With DFT-r2SCAN, we obtain for a neutral Zn vacancy in Sc3Ag2Zn2 (Immm) a change in net spin moment caused by a single vacancy of 2.51 μB.
Calculations on a neutral Fe vacancy in FeNi2Pt3 (Cmmm) with DFT-r2SCAN yield a change in net spin moment caused by a single vacancy of -3.45 μB.
Calculations on a V_W (q = 0) center in WS4 (C2/c, no. 15) with r2SCAN+rVV10 yield a change in net spin moment caused by a single vacancy of 0.00 μB.